Computed values

Crystal, Space group, Case, Theory, Remark, Ionization potential [eV], experimental value
indium aluminum sulfide InAlS3, No. 8, "nanosheet, 1L", revPBE+D3(BJ), doubtful, 6.44, -
gallium aluminum antimonide Ga2AlSb3, No. 44, "(100)-oriented surface, 6.5 Å thick film", rVV10, -, 4.79, -
Al3P2As, P3m1, "(11-20) surface, 9.8 Å film", PBEsol, -, 5.57, -
(11-20) ordered Mg0.5Zn0.5O surface, No. 166, 7.5 Å thick film, HSEsol, -, 5.80, -
KLaC2O6, Cm, "(010) surface, 5.2 Å film", PBE+D4, -, 6.24, -
(11-20) In2BAs3 surface, No. 156, 4.1 Å thick film, PBE, -, 5.25, -
(100) ordered Ga0.2Al0.8P surface, No. 44, 3.9 Å thick film, PBEsol, -, 5.95, -
molybdenum disulfide, -, "neutral S vacancy in a sheet, biaxial strain ε∥ = +1.2%, cell size 36 atoms", LDA, -, 6.02, -
(010) ordered Sn0.5Si0.5O2 surface, No. 7, 5.3 Å thick film, r2SCAN, -, 8.68, -
(100) Cd3SeTe2 surface, No. 119, 9.0 Å thick film, PBE+D3(BJ), -, 5.31, -
(0001) tin dioxide surface, No. 152, 10.6 Å thick film, r2SCAN, -, 7.67, SnO2 (P42/mnm): ionisation energy 8.6 eV
(11-20) GaAl2P2As surface, No. 156, 3.9 Å thick film, HSE06+D3(BJ), -, 6.22, -
(001) palladium ditelluride surface, No. 205, 6.6 Å thick film, LDA, -, 5.14, -
Cd3SSeTe, Imm2, "(010) surface, 8.9 Å film", HSE06@PBE, -, 5.92, -
In2PBr, No. 31, "nanosheet, 1L", LDA, -, 5.71, -
(11-20) w-boron nitride surface, No. 186, 3.8 Å thick film, HSE06@PBE, -, 7.09, -
(110) calcium metavanadate surface, No. 12, 13.8 Å thick film, PBE, -, 7.27, -
silver oxide, -, "(111) slab, about 11 Å thick, with selenium in place of the outermost oxygen", HSE06+D3(BJ), -, 5.86, -
SnSSe, P2/m, "sheet, 3 layers", PBEsol+D3, -, 5.98, -
(010) Al6P2As3Sb surface, No. 8, 6.1 Å thick film, r2SCAN, -, 5.53, -
(11-20) ordered Cd0.2Zn0.8S surface, No. 160, 5.8 Å thick film, LDA, -, 6.37, -
Pb6S5Se, C2/m, "(100) surface, 6.4 Å film", LAK, -, 4.54, -
(11-20) CSi7 surface, No. 156, 7.3 Å thick film, WC, -, 4.83, -
(11-20) potassium lutetium sulfide surface, No. 166, 6.0 Å thick film, HSE06@PBE, -, 5.00, -